Calculated properties

clean TiN(100) with adsorbed SnCl4, molecular adsorbate, areal density 0.86 nm⁻² by r2SCAN+rVV10 → shortest Cl-Ti bond length between adsorbate and surface 2.51 Å, largest change in Sn-Cl bond length on adsorption 0.349 Å